Computed values

Calculations on W on Ga's site in zinc-blende GaAs in F-43m (neutral, 1 unpaired electron) with HSE06 (remark: from a small supercell, whose images affect the defect strongly) yield a separation between the tungsten atom and each of its 4 nearest arsenic atoms of 2.44 Å.